With r²SCAN, we obtain for L12 Ni3Sn (Pm-3m) a spin polarisation of the current, negative for the minority spin of 0.0 %, a lowest plasma frequency of any direction of 1.74 eV, a highest plasma frequency of any direction of 1.74 eV, a resistivity times mean free path of 30.3 10⁻¹⁶ Ω m², a resistivity times mean free path, along the best axis of 30.3 10⁻¹⁶ Ω m² and a resistivity times mean free path, along the worst axis of 30.3 10⁻¹⁶ Ω m².
With GGA-PBE, we obtain for AlIrY (Pnma) a spin polarisation of the current, negative for the minority spin of 0.0 %.
Calculations on Hf2SiAs3 (P-4m2) with r²SCAN yield a spin polarisation of the current, negative for the minority spin of 0.0 %.
Calculations on La2C2Cl (C2/c) with r²SCAN yield a spin polarisation of the current, negative for the minority spin of 0.0 %, a lowest plasma frequency of any direction of 0.48 eV, a highest plasma frequency of any direction of 4.38 eV, a resistivity times mean free path of 39.6 10⁻¹⁶ Ω m², a resistivity times mean free path, along the best axis of 18.5 10⁻¹⁶ Ω m² and a resistivity times mean free path, along the worst axis of 945.8 10⁻¹⁶ Ω m².
With r²SCAN, we obtain for Zr2HI6 (Amm2) a spin polarisation of the current, negative for the minority spin of 0.0 %, a lowest plasma frequency of any direction of 0.15 eV, a highest plasma frequency in r2SCAN of 2.77 eV, a resistivity times mean free path of 91.2 10⁻¹⁶ Ω m², a resistivity times mean free path, along the best axis of 30.7 10⁻¹⁶ Ω m² and a root-mean-square Fermi velocity of 4.78 10⁵ m/s.
With r2SCAN+rVV10, we obtain for PtNdSb (P63mc) a spin polarisation of the current, negative for the minority spin of 0.0 %, a root-mean-square Fermi velocity of 3.91 10⁵ m/s, a lowest plasma frequency of any direction of 1.47 eV, a resistivity times mean free path of 55.3 10⁻¹⁶ Ω m², a resistivity times mean free path, along the best axis of 47.0 10⁻¹⁶ Ω m² and a resistivity times mean free path, along the worst axis of 84.9 10⁻¹⁶ Ω m².
Calculations on LaRhGe (Pnma) with r²SCAN yield a spin polarisation of the current, negative for the minority spin of 0.0 %.
Calculations on Chevrel-phase Mo6NaSe8 with r²SCAN yield a spin polarisation of the current, negative for the minority spin of 0.0 %, a lowest plasma frequency of any direction of 1.08 eV, a highest plasma frequency of any direction of 1.46 eV, a resistivity times mean free path of 48.5 10⁻¹⁶ Ω m², a resistivity times mean free path, along the best axis of 41.6 10⁻¹⁶ Ω m² and a resistivity times mean free path, along the worst axis of 72.5 10⁻¹⁶ Ω m².
With r²SCAN, we obtain for Ir2Lu4Sb3 (P-3m1) a spin polarisation of the current, negative for the minority spin of -35 %, a lowest plasma frequency of any direction of 1.59 eV, a highest plasma frequency of any direction of 2.49 eV, a resistivity times mean free path of 43.6 10⁻¹⁶ Ω m², a resistivity times mean free path, along the best axis of 33.8 10⁻¹⁶ Ω m² and a resistivity times mean free path, along the worst axis of 104.6 10⁻¹⁶ Ω m².
With r²SCAN, we obtain for Y3Ge3Si2 (P-62m) a spin polarisation of the current, negative for the minority spin of 0.0 % and a ratio of the highest to the middle plasma frequency of 1.1.
Calculations on SnZr2N (P63/mmc) with r2SCAN+rVV10 yield a spin polarisation of the current, negative for the minority spin of 0.0 %, a root-mean-square Fermi velocity of 6.74 10⁵ m/s, a lowest plasma frequency of any direction of 3.13 eV, a resistivity times mean free path of 12.5 10⁻¹⁶ Ω m², a resistivity times mean free path, along the best axis of 9.5 10⁻¹⁶ Ω m² and a resistivity times mean free path, along the worst axis of 33.1 10⁻¹⁶ Ω m².
With r2SCAN+rVV10, we obtain for Pt3Li4Si (R32) a spin polarisation of the current, negative for the minority spin of 0.0 %, a root-mean-square Fermi velocity of 4.30 10⁵ m/s, a lowest plasma frequency of any direction of 3.10 eV, a resistivity times mean free path of 25.1 10⁻¹⁶ Ω m², a resistivity times mean free path, along the best axis of 23.4 10⁻¹⁶ Ω m² and a resistivity times mean free path, along the worst axis of 26.0 10⁻¹⁶ Ω m².
With r²SCAN, we obtain for Nb4TaTe4 (P-1) a spin polarisation of the current, negative for the minority spin of 0.0 %, a lowest plasma frequency of any direction of 1.18 eV, a highest plasma frequency of any direction of 1.85 eV, a resistivity times mean free path of 53.4 10⁻¹⁶ Ω m², a resistivity times mean free path, along the best axis of 40.7 10⁻¹⁶ Ω m² and a resistivity times mean free path, along the worst axis of 85.6 10⁻¹⁶ Ω m².
Calculations on Y4C2I5 (C2/m) with r2SCAN+rVV10 yield a spin polarisation of the current, negative for the minority spin of 0.0 %, a root-mean-square Fermi velocity of 4.34 10⁵ m/s, a lowest plasma frequency of any direction of 0.51 eV, a resistivity times mean free path of 79.2 10⁻¹⁶ Ω m², a resistivity times mean free path, along the best axis of 30.8 10⁻¹⁶ Ω m² and a resistivity times mean free path, along the worst axis of 734.2 10⁻¹⁶ Ω m².
Calculations on Ru2Y4Te3 (C2/m) with r²SCAN yield a spin polarisation of the current, negative for the minority spin of 0.0 %, a lowest plasma frequency of any direction of 1.06 eV, a highest plasma frequency of any direction of 3.61 eV, a resistivity times mean free path of 27.6 10⁻¹⁶ Ω m², a resistivity times mean free path, along the best axis of 17.7 10⁻¹⁶ Ω m² and a resistivity times mean free path, along the worst axis of 156.5 10⁻¹⁶ Ω m².
Calculations on WBiO3 (Pm-3m) with GGA-PBEsol yield a spin polarisation of the current, negative for the minority spin of 0.0 %.
Calculations on BaIrP (P213) with r²SCAN yield a spin polarisation of the current, negative for the minority spin of 0.0 %, a lowest plasma frequency of any direction of 2.41 eV, a highest plasma frequency of any direction of 2.41 eV, a resistivity times mean free path of 37.8 10⁻¹⁶ Ω m², a resistivity times mean free path, along the best axis of 37.8 10⁻¹⁶ Ω m² and a resistivity times mean free path, along the worst axis of 37.8 10⁻¹⁶ Ω m².
With r²SCAN, we obtain for ScNi4Be8 (I4/mmm) a spin polarisation of the current, negative for the minority spin of 0.0 %, a lowest plasma frequency of any direction of 4.50 eV, a highest plasma frequency of any direction of 6.09 eV, a resistivity times mean free path of 9.1 10⁻¹⁶ Ω m², a product of resistivity and mean free path along the best axis of 6.8 10⁻¹⁶ Ω m² and a resistivity times mean free path, along the worst axis of 10.9 10⁻¹⁶ Ω m².
Calculations on antiperovskite La3InN (Pm-3m) with r²SCAN yield a spin polarisation of the current, negative for the minority spin of 0.0 %, a lowest plasma frequency of any direction of 3.09 eV, a highest plasma frequency of any direction of 3.09 eV, a resistivity times mean free path of 24.9 10⁻¹⁶ Ω m², a resistivity times mean free path, along the best axis of 24.9 10⁻¹⁶ Ω m² and a resistivity times mean free path, along the worst axis of 24.9 10⁻¹⁶ Ω m².
With r²SCAN, we obtain for NbHfP (Pnma) a spin polarisation of the current, negative for the minority spin of 0.0 %, a lowest plasma frequency of any direction of 2.95 eV, a highest plasma frequency of any direction of 3.62 eV, a resistivity times mean free path of 18.6 10⁻¹⁶ Ω m², a resistivity times mean free path, along the best axis of 16.3 10⁻¹⁶ Ω m² and a resistivity times mean free path, along the worst axis of 23.8 10⁻¹⁶ Ω m².
Calculations on KCu2S2 (I4/mmm) with r²SCAN yield a spin polarisation of the current, negative for the minority spin of 0.0 %.
Calculations on AlHf2 (I4/mcm) with r2SCAN+rVV10 yield a spin polarisation of the current, negative for the minority spin of 0.0 %, a root-mean-square Fermi velocity of 3.40 10⁵ m/s, a lowest plasma frequency of any direction of 3.01 eV, a resistivity times mean free path of 13.8 10⁻¹⁶ Ω m², a resistivity times mean free path, along the best axis of 9.1 10⁻¹⁶ Ω m² and a resistivity times mean free path, along the worst axis of 18.5 10⁻¹⁶ Ω m².
Calculations on Ac3Si3F2 (Cmcm) with r2SCAN+rVV10 yield a spin polarisation of the current, negative for the minority spin of 16 %, a root-mean-square Fermi velocity of 3.90 10⁵ m/s, a lowest plasma frequency of any direction of 0.55 eV, a resistivity times mean free path of 41.0 10⁻¹⁶ Ω m², a resistivity times mean free path, along the best axis of 20.9 10⁻¹⁶ Ω m² and a resistivity times mean free path, along the worst axis of 519.3 10⁻¹⁶ Ω m².
With r2SCAN+rVV10, we obtain for Cs3Tl5 (R3m) a spin polarisation of the current, negative for the minority spin of 0.0 %, a root-mean-square Fermi velocity of 2.74 10⁵ m/s, a lowest plasma frequency of any direction of 1.30 eV, a resistivity times mean free path of 63.0 10⁻¹⁶ Ω m², a resistivity times mean free path, along the best axis of 57.0 10⁻¹⁶ Ω m² and a resistivity times mean free path, along the worst axis of 79.9 10⁻¹⁶ Ω m².
With r²SCAN, we obtain for TiCu4 (I4/m) a spin polarisation of the current, negative for the minority spin of 0.0 %, a lowest plasma frequency of any direction of 2.82 eV, a highest plasma frequency of any direction of 3.99 eV, a resistivity times mean free path of 18.9 10⁻¹⁶ Ω m², a resistivity times mean free path, along the best axis of 12.1 10⁻¹⁶ Ω m² and a resistivity times mean free path, along the worst axis of 26.1 10⁻¹⁶ Ω m².
With r2SCAN+rVV10, we obtain for Al6CuCoTe2 (P4mm) a spin polarisation of the current, negative for the minority spin of 0.0 %, a root-mean-square Fermi velocity of 6.01 10⁵ m/s, a lowest plasma frequency of any direction of 1.15 eV, a resistivity times mean free path of 28.2 10⁻¹⁶ Ω m², a resistivity times mean free path, along the best axis of 19.7 10⁻¹⁶ Ω m² and a resistivity times mean free path, along the worst axis of 200.9 10⁻¹⁶ Ω m².
Calculations on SrPtN (P4/mmm) with r²SCAN yield a spin polarisation of the current, negative for the minority spin of 0.0 %.
With r2SCAN+rVV10, we obtain for PbIn4SrTe2 (Cmcm) a spin polarisation of the current, negative for the minority spin of 0.0 %, a root-mean-square Fermi velocity of 9.32 10⁵ m/s, a resistivity times mean free path of 27.8 10⁻¹⁶ Ω m², a resistivity times mean free path, along the best axis of 18.6 10⁻¹⁶ Ω m² and a highest plasma frequency of any direction of 5.39 eV.
Calculations on Co2FeSi (Fm-3m) with r²SCAN yield a spin polarisation of the current, negative for the minority spin of 98 %.
Calculations on CdAu2Cs2 (Immm) with r²SCAN yield a spin polarisation of the current, negative for the minority spin of 0.0 %.
With r2SCAN+rVV10, we obtain for Na2CoTe2F (P-3m1) a spin polarisation of the current, negative for the minority spin of 0.0 %, a root-mean-square Fermi velocity of 2.15 10⁵ m/s, a lowest plasma frequency of any direction of 0.02 eV, a resistivity times mean free path of 96.1 10⁻¹⁶ Ω m², a resistivity times mean free path, along the best axis of 64.1 10⁻¹⁶ Ω m² and a highest plasma frequency of any direction of 1.33 eV.
Calculations on In2Sr (Imma) with r²SCAN yield a spin polarisation of the current, negative for the minority spin of 0.0 %.